{"compound": "RbTl₂InBr₄", "space_group": "#10", "method": "r²SCAN", "unit cell dimension a [Å]": 8.241, "b [Å]": 4.760, "cell parameter along the c axis [Å]": 8.241}
{"compound": "Hf₂CrN₃", "space_group": "#71", "method": "GGA-PBEsol", "unit cell dimension a [Å]": 3.115, "b [Å]": 4.435, "cell parameter along the c axis [Å]": 9.204}
{"compound": "TiTaCo₅Pt", "space_group": "#25", "system": "Zr-on-Ta substitution (ZrTa), substituted fraction x = 1/4", "method": "r²SCAN", "unit cell dimension a [Å]": 3.615, "b [Å]": 3.669, "cell parameter along the c axis [Å]": 7.328, "mean dopant-site bond length (CN = 12) [Å]": 2.633, "relative change in volume per atom [%]": 0.790}
{"compound": "InAl₂As₃", "space_group": "#9", "method": "r²SCAN", "unit cell dimension a [Å]": 7.112, "b [Å]": 12.35, "cell parameter along the c axis [Å]": 7.108}
{"compound": "Au₆GeBi₂", "space_group": "#147", "method": "GGA-PBEsol", "unit cell dimension a [Å]": 5.834, "cell parameter along the c axis [Å]": 6.162}
{"compound": "La₂Rh₂Pd", "space_group": "#127", "method": "r²SCAN", "unit cell dimension a [Å]": 7.448, "cell parameter along the c axis [Å]": 3.919, "crystal density [g cm⁻³]": 9.012, "average nearest-neighbor distance [Å]": 2.807, "smallest interatomic separation [Å]": 2.781}
{"compound": "Th5Pb4", "space_group": "P63/mcm", "system": "Sn substituting for Pb (8-fold site), 1 in 16", "method": "r²SCAN", "unit cell dimension a [Å]": 9.823, "cell parameter along the c axis [Å]": 6.645, "mean dopant-site bond length (CN = 8) [Å]": 3.214, "relative change in volume per atom [%]": -0.211}
{"compound": "CsRbTl2I4", "space_group": "P2/m", "system": "In substituting for Tl (site 1 of 2), 1 in 8", "method": "HSE06", "unit cell dimension a [Å]": 9.029, "b [Å]": 5.208, "cell parameter along the c axis [Å]": 9.035, "mean dopant-site bond length (CN = 6) [Å]": 3.618, "relative change in volume per atom [%]": -0.120}
{"compound": "ZrTiPd₂Cu₂In₂", "space_group": "#115", "method": "r²SCAN", "unit cell dimension a [Å]": 4.514, "cell parameter along the c axis [Å]": 6.447}
{"compound": "Sr3Sn4Sb", "space_group": "I4/mcm", "method": "GGA-PBEsol", "unit cell dimension a [Å]": 8.834, "cell parameter along the c axis [Å]": 12.53}
{"compound": "Rb2CuCl2Br2", "space_group": "P21/c", "method": "GGA-PBEsol", "remark": "doubtful: the run may have ended in a false, metastable or unconverged electronic or spin state", "unit cell dimension a [Å]": 8.873, "b [Å]": 6.971, "cell parameter along the c axis [Å]": 6.971}
{"compound": "La₁₃Zn₂", "space_group": "#2", "method": "r²SCAN", "unit cell dimension a [Å]": 6.660, "b [Å]": 8.825, "cell parameter along the c axis [Å]": 9.652}
{"compound": "Cu3Au-type Pt₃In", "system": "As-on-In substitution (AsIn), substituted fraction x = 1/8", "method": "r²SCAN", "unit cell dimension a [Å]": 4.007, "mean dopant-site bond length (CN = 12) [Å]": 2.817, "relative change in volume per atom [%]": -0.562}
{"compound": "BaAu₆Si₈", "space_group": "#148", "method": "r²SCAN", "unit cell dimension a [Å]": 9.019, "cell parameter along the c axis [Å]": 12.26}
{"compound": "Lu₅Sn₃O", "space_group": "#69", "method": "r²SCAN", "unit cell dimension a [Å]": 11.29, "b [Å]": 11.29, "cell parameter along the c axis [Å]": 13.47}
{"compound": "BaMg5Au2", "space_group": "Immm", "system": "Ca substituting for Mg (2-fold site), 1 in 20", "method": "r²SCAN", "unit cell dimension a [Å]": 4.443, "b [Å]": 8.290, "cell parameter along the c axis [Å]": 10.96, "mean dopant-site bond length (CN = 2) [Å]": 2.851, "relative change in volume per atom [%]": 2.242}
{"compound": "TiTaWAl", "space_group": "#216", "system": "Nb-on-Ti substitution (NbTi), substituted fraction x = 1/8", "method": "r²SCAN", "unit cell dimension a [Å]": 6.405, "mean dopant-site bond length (CN = 8) [Å]": 2.786, "relative change in volume per atom [%]": 0.407}
{"compound": "Cr", "space_group": "Pm-3n", "system": "Ni substituting for Cr (14-fold site), 1 in 32", "method": "r²SCAN", "unit cell dimension a [Å]": 4.505, "mean dopant-site bond length (CN = 14) [Å]": 2.618, "relative change in volume per atom [%]": -0.230}
{"compound": "Y₂IrRh", "space_group": "#123", "system": "Pt-on-Rh substitution (PtRh), substituted fraction x = 1/8", "method": "r²SCAN", "unit cell dimension a [Å]": 4.871, "cell parameter along the c axis [Å]": 3.371, "mean dopant-site bond length (CN = 8) [Å]": 2.975, "relative change in volume per atom [%]": 0.331}
{"compound": "In2GaAs2Sb", "space_group": "Pmm2", "system": "S substituting for As (site 3 of 4), 1 in 8", "method": "r²SCAN", "unit cell dimension a [Å]": 4.323, "b [Å]": 4.348, "cell parameter along the c axis [Å]": 18.37, "mean dopant-site bond length (CN = 4) [Å]": 2.663, "relative change in volume per atom [%]": 0.533}
{"compound": "MnCu3Al4", "space_group": "P4/mmm", "method": "r²SCAN", "unit cell dimension a [Å]": 2.863, "cell parameter along the c axis [Å]": 12.76, "crystal density [g cm⁻³]": 5.613, "average nearest-neighbor distance [Å]": 2.567, "smallest interatomic separation [Å]": 2.548}
{"compound": "La2Ir4CuAs3", "space_group": "P-4m2", "method": "r²SCAN", "unit cell dimension a [Å]": 4.228, "cell parameter along the c axis [Å]": 10.22}
{"compound": "InGa5As3Sb3", "space_group": "Cm", "method": "r²SCAN", "unit cell dimension a [Å]": 21.86, "b [Å]": 4.230, "cell parameter along the c axis [Å]": 7.325, "conventional-cell β [deg]": 109.4}
{"compound": "Zn₆S₅Te", "space_group": "#146", "system": "P-on-S substitution (PS) (site 3 of 3), substituted fraction x = 1/20", "method": "r²SCAN", "unit cell dimension a [Å]": 6.727, "cell parameter along the c axis [Å]": 19.23, "mean dopant-site bond length (CN = 4) [Å]": 2.302, "relative change in volume per atom [%]": 0.024}